Computed values

Formula & Space group & Case & Method & Result & measured \\
\hline
Ti4C3N & R-3m & - & PET-OMat-S (machine-learned potential) & ΔE$_{f}$ -1.13 eV per atom & - \\
Rb2AgInBr6 & Fm-3m & - & TPSS & calculated minimum vertical band gap 0.347 eV & - \\
ordered In$_{0.25}$Ga$_{0.25}$Al$_{0.5}$P & Pm & -0.75% strain applied along the [010] axis & HSE06@PBE & calculated band gap E$_{g}$ 2.27 eV & - \\
ZrO2 & P42/nmc & +1% uniaxial strain along [001] & GW (G0W0 from LDA) & calculated band gap E$_{g}$ 5.81 eV & unstrained ZrO2 (tetragonal, P42/nmc): band gap = 5.8 eV \\